crystal & space group & theory & result \\
\hline
InMoO$_4$ & #65 & r2SCAN+U & EFG tensor eigenvalue V$_{zz}$ for In 3.17 ×10²¹ V/m²; EFG asymmetry parameter η at the In site 0.78; magnitude of e²qQ/h at the In site 59.1 MHz; highest pure quadrupole resonance frequency of indium 9.35 MHz; EFG tensor eigenvalue V$_{zz}$ for Mo 6.09 ×10²¹ V/m²; EFG asymmetry parameter η at the Mo site 0.20 \\
C$_{26}$H$_{24}$N$_2$O$_6$ & #2 & r2SCAN+rVV10 & EFG tensor eigenvalue V$_{zz}$ for N 4.06 ×10²¹ V/m²; EFG asymmetry parameter η at the N site 0.31; magnitude of e²qQ/h at the N site 2.01 MHz; highest pure quadrupole resonance frequency of nitrogen 1.66 MHz \\
PrZr$_3$F$_{15}$ & #160 & DFT (r2SCAN) & EFG tensor eigenvalue V$_{zz}$ for Zr 9.59 ×10²¹ V/m²; EFG asymmetry parameter η at the Zr site 0.88; magnitude of e²qQ/h at the Zr site 40.8 MHz; highest pure quadrupole resonance frequency of zirconium 11.0 MHz \\
Zr2IrPt3Si4 & P-4m2 & DFT (r2SCAN) & EFG tensor eigenvalue V$_{zz}$ for Zr 4.05 ×10²¹ V/m²; EFG asymmetry parameter η at the Zr site 0.12; magnitude of e²qQ/h at the Zr site 17.2 MHz; highest pure quadrupole resonance frequency of zirconium 5.16 MHz \\
RbNa$_2$HgF$_8$ & #2 & DFT (r2SCAN) & EFG tensor eigenvalue V$_{zz}$ for Rb -4.94 ×10²¹ V/m²; EFG asymmetry parameter η at the Rb site 0.68; magnitude of e²qQ/h at the Rb site 15.9 MHz; highest pure quadrupole resonance frequency of rubidium 8.57 MHz; EFG tensor eigenvalue V$_{zz}$ for Na 1.17 ×10²¹ V/m²; EFG asymmetry parameter η at the Na site 0.19 \\
Cr(PO$_4$)F & #2 & r2SCAN+U & EFG tensor eigenvalue V$_{zz}$ for P -1.02 ×10²¹ V/m²; EFG asymmetry parameter η at the P site 0.82; EFG tensor eigenvalue V$_{zz}$ for F 14.3 ×10²¹ V/m²; EFG asymmetry parameter η at the F site 0.38 \\
AgMo3O6(PO4)2 & P21/m & r2SCAN+U & EFG tensor eigenvalue V$_{zz}$ for Ag -0.77 ×10²¹ V/m²; EFG asymmetry parameter η at the Ag site 0.24 \\
SnGe$_2$Se$_3$ & #11 & r2SCAN+rVV10 & EFG tensor eigenvalue V$_{zz}$ for Sn -13.1 ×10²¹ V/m²; EFG asymmetry parameter η at the Sn site 0.71 \\